r2SCAN predicts that a Ba_Hf center in monoclinic HfO2 has a unpaired electrons (charge +4) of 0.0, a unpaired electrons (charge +2) of 0.0, a unpaired electrons (charge 0) of 0.0, a unpaired electrons (charge -1) of 1 and a unpaired electrons (charge -2) of 0.0.